DFT results

With DFT-LDA, we obtain for a sheet of SnSSe (P3m1) (1 layer) a mh* (harmonic average over directions) of 0.334 m₀.
Calculations on an ultrathin sheet of Hf3SSe5 (R3) (1L) with rev-vdW-DF2 yield a mh* (harmonic average over directions) of 0.189 m₀.
Calculations on Ga4SbAs2P (P-42m) with DFT (r2SCAN) yield a mh* (harmonic average over directions) of 0.116 m₀, a largest normal-mode wavenumber at the simulation cell's Brillouin-zone center of 328.5 1/cm and a mixing enthalpy with respect to P-43m Ga4As3P and P-43m Ga4Sb3P of 22.93 meV per atom.
Calculations on Al2HfMoO8 (aluminum hafnium molybdenum oxide) (Cm) with SCAN (remark: doubtful) yield a mh* (harmonic average over directions) of 8.449 m₀.